LAK ΔSCF on r²SCAN geometries run on a-InGaZnO₄ at a low density of 5.53 g/cm³, In atom (with a share of the trapped electrons; neighbours O at 2.07, 2.21, 2.29 and 2.32 Å; nearest metal Zn at 2.80 Å; 1.55 Å from the defect) at an O vacancy (charge 0; the missing O was bonded to 2 In and 2 Zn; nearest metals In at 1.6 Å, In at 1.9 Å, Zn at 2.4 Å, Zn at 3.1 Å and Ga at 3.6 Å) (remark: not checked against measurements; a learned potential made the glass) finished: In 3d XPS binding energy shift vs. the mean over In atoms in the defect-free film = -0.51 eV
r²SCAN+rVV10 run on Fe6 cluster on Ru(0001), lowest form found, unreacted with the surface (remark: this method missed its lab check; its magnetic state differs between methods) finished: energy gain per atom on clustering of isolated adatoms (positive if clustering is favourable) = 0.19 eV, energy per atom relative to the bulk metal = 0.33 eV, Eb = (E_slab + n E_atom − E_cluster/slab)/n = 4.56 eV, E_3 + E_3 − EN (adsorbed clusters, N the total number of atoms) = 0.48 eV
ωB97M-V//r²SCAN+rVV10 run on amorphous SiO₂ with 4.1×10¹⁴ OH/cm², reaction [C2H3O2]* + TiCl4 → Cl* + [C2H3O2]TiCl3 at a full inhibitor layer of acetic acid (bound by AcOH + OH* → C2H3O2* + H2O; 3.4 per nm²), 1.45 nm² cell (remark: not checked against measurements; an unconfirmed saddle; one patch of a glass that a learned potential made; the slab has a lower form) finished: ETS − E(separated reactants) = 0.45 eV, reaction barrier from the adsorbed state = 1.32 eV
PBEsol on HSE06 geometries run on diamond cubic Si [Fd-3m], interstitial As, charge 0, spin 1/2, about Cs symmetry, nucleus: Si with 1 As at 2.27 Å and 3 Si at 2.28 to 2.37 Å, 2.27 Å from the atom with the most spin (remark: the isotropic part lacks core polarization) finished: A_iso(²⁹Si) = -2.56 MHz, ²⁹Si dipolar hyperfine coupling T (A∥ = a_iso + 2T) = -8.86 MHz
PBE0-D3(BJ) run on gaseous NH2Cl finished: electric dipole moment = 1.95 D, energy of the highest-lying occupied molecular orbital = -7.53 eV, theoretical HOMO–LUMO gap = 6.61 eV, E_ZPVE = 69.8 kJ/mol, S° at T = 298 K = 240 J/(mol K), wavenumber of the strongest IR-active mode in the harmonic approximation = 1061 1/cm
r²SCAN+rVV10 with PBEsol's Born charges and ε∞ run on perovskite cell of 4 SrTiO₃ units with 1 of its strontium atoms replaced by barium, (001) film clamped to the lattice of LaNiO3, space group Cmm2, pseudocubic axes a ≤ b, single domain at 0 K and fixed strain (remark: this method missed its lab check; for one orientation of the dopants; the cell is polar, so this may be a frozen ferroelectric's response; r2SCAN+rVV10 missed a lab check of how strain shifts anatase's soft mode; omits the quantum motion that keeps real SrTiO3 non-polar) finished: electric-field-induced polarisation at 1 MV/cm along the softer of the two film-normal directions = 2.97 μC/cm2, out-of-plane Wst at 1 MV/cm (softer field polarity) = 1.46 J/cm³
DD-r²SCAN run on baddeleyite-type HfO₂, Sn incorporated on the Hf sublattice, in its lowest form at each charge (remark: not checked against measurements) finished: V_rel (q = -2, EF = VBM) = 16.9 Å^3, relaxation volume (charge state -2, electron reservoir at the CBM) = 14.4 Å^3, strain derivative of the defect formation energy, dE_f/dε, for biaxial tension in the (001) plane, q = -2, EF at the VBM = -284 meV/%, slope of defect formation energy vs. tensile strain, uniaxial stress along [100], charge -2, Fermi level at the valence band edge = -183 meV/%
rev-vdW-DF2 run on reaction MoHCp(CO)3(g) + 5 O2(g) → Mo(s) + 5 CO2(g) + 3 CO(g) + 3 H2(g) (remark: this method missed its lab check, putting depositions too far uphill) finished: ΔEel for the reaction = -17.46 eV, Gibbs reaction energy at 200 °C, all gases at 1 bar each = -20.91 eV, Gibbs reaction energy at 300 °C, all gases at 1 bar each = -21.54 eV, Gibbs reaction energy at 400 °C, all gases at 1 bar each = -22.17 eV